Simulation summary

* tetragonal O1 Pb2 Zr6 (No. 128), neutral O self-interstitial (O_{i}), 36-atom cell: r2SCAN meta-GGA electronic density of states near the Fermi level (within about 0.4 eV) 0.657 states/eV per atom
* monoclinic ordered Ta1.25Nb0.75C (No. 8): r2SCAN meta-GGA electronic density of states near the Fermi level (within about 0.4 eV) 0.289 states/eV per atom
* triclinic Hf2 Se3 Ta1 Te3 (No. 1): HSE06+D3(BJ) electronic density of states near the Fermi level (within about 0.4 eV) 0.307 states/eV per atom
* cubic La4 Sn3 (No. 220), Al-for-Sn substitution (Al_{Sn}), 1 in 12: r2SCAN meta-GGA electronic density of states near the Fermi level (within about 0.4 eV) 0.563 states/eV per atom
* monoclinic C1 Co2 Mn1 Sc1 (No. 10), neutral C vacancy (V_{C}), 30-atom cell: DFT (PBEsol) electronic density of states near the Fermi level (within about 0.4 eV) 0.748 states/eV per atom, electron spin polarization in an energy window around E_F -39.48 %, net μ_spin per cell 15.58 μ_B, highest spin magnetic moment among all atomic sites 2.213 μ_B
* L12 FePd3 (Pm-3m), In substituting for Pd, 1 in 24: DFT-LDA electronic density of states near the Fermi level (within about 0.4 eV) 1.145 states/eV per atom, electron spin polarization in an energy window around E_F -58.83 %, net μ_spin per cell 32.65 μ_B, highest spin magnetic moment among all atomic sites 3.173 μ_B
* hexagonal Hf3 N1 (No. 182), Mo-for-Hf substitution (Mo_{Hf}), 1 in 18: DFT (PBEsol) electronic density of states near the Fermi level (within about 0.4 eV) 0.593 states/eV per atom
* L12-ordered CoPt3, Zn-for-Co substitution (Zn_{Co}), 1 in 8: r2SCAN+rVV10 electronic density of states near the Fermi level (within about 0.4 eV) 0.790 states/eV per atom, electron spin polarization in an energy window around E_F -17.22 %, highest spin magnetic moment among all atomic sites 2.264 μ_B
* orthorhombic In1 Mg2 Ti3 (No. 38): DFT (PBEsol) electronic density of states near the Fermi level (within about 0.4 eV) 1.044 states/eV per atom, energy of mixing ΔE_mix (reference states: Ti5In and Mg5In, both in space group Amm2) 144.1 meV atom⁻¹
* tetragonal Ga1 Ti1 Zn1 Zr1 (No. 119), Sc-for-Zr substitution (Sc_{Zr}), 1 in 8: HSE06 hybrid DFT electronic density of states near the Fermi level (within about 0.4 eV) 0.591 states/eV per atom
* Pd2CuIn (P3m1), Li substituting for Pd (next to 3 In and 9 Pd), 12.5% Li: HSE06 hybrid DFT electronic density of states near the Fermi level (within about 0.4 eV) 0.329 states/eV per atom
* tetragonal Mo1 Ru1 V2 (No. 123), Ag-for-Ru substitution (Ag_{Ru}), 1 in 8: DFT (PBEsol) electronic density of states near the Fermi level (within about 0.4 eV) 0.732 states/eV per atom
* hexagonal Mn1 N2 W1 (No. 194): DFT (PBEsol) electronic density of states near the Fermi level (within about 0.4 eV) 0.432 states/eV per atom, electron spin polarization in an energy window around E_F -6.17 %, highest spin magnetic moment among all atomic sites 2.225 μ_B
* tetragonal Au1 Mg1 Sc2 (No. 123): SOGGA electronic density of states near the Fermi level (within about 0.4 eV) 0.745 states/eV per atom
* tetragonal Al2 Mn1 Pd1 (No. 123), neutral Mn on the Pd site (Mn_{Pd}), 32-atom cell: AM05 electronic density of states near the Fermi level (within about 0.4 eV) 0.607 states/eV per atom, electron spin polarization in an energy window around E_F -29.91 %, net μ_spin per cell 20.39 μ_B, highest spin magnetic moment among all atomic sites 2.683 μ_B
* NiAs-type titanium monosulfide: DFT (PBEsol) electronic density of states near the Fermi level (within about 0.4 eV) 0.559 states/eV per atom